{"formula": "amorphous HfO₂ film surface carrying 6.7 fluorine atoms per nm²", "case": "ligand transfer F* + Sn(acac)2 → acac* + SnF(acac), which hands acac to a top Hf atom (originally bonded to 5 F and 1 O), surface area of 1.19 nm² per cell", "xc": "HSE06-D3(BJ)//r2SCAN+rVV10", "remark": "not checked against measurements; one patch of a glass that a learned potential made; the surface is metastable, as it has a lower form", "energy of the most strongly bound state found (relative to the separated reactants) [eV]": -2.75, "reaction energy (from the most strongly bound state found to the separated products) [eV]": 2.05}